Simulation summary

Crystal  Space group  Case  Functional  Result
HfSnSe2Te2  C2/m  -  rVV10  B0 36 GPa
ordered CdSe0.5S0.5  P3m1  SL with (m, n) = (4, 4)  DFT-r2SCAN  mean atomic volume 27.1 Å^3/atom